{"compound": "ZB gallium(III) arsenide", "system": "(Hᵢ–N(As)) defect complex, charge 0, spin 1/2, about C3v symmetry, nucleus: As with 4 Ga at 2.45 Å, 6.08 Å from the atom with the most spin, mean of 3 alike", "method": "DD-PBE0 on HSE06 geometries", "remark": "the isotropic part lacks core polarization", "⁷⁵As isotropic hyperfine coupling constant a_iso [MHz]": 58.3, "⁷⁵As anisotropic HFCC (A∥ − A_iso)/2 [MHz]": 6.27}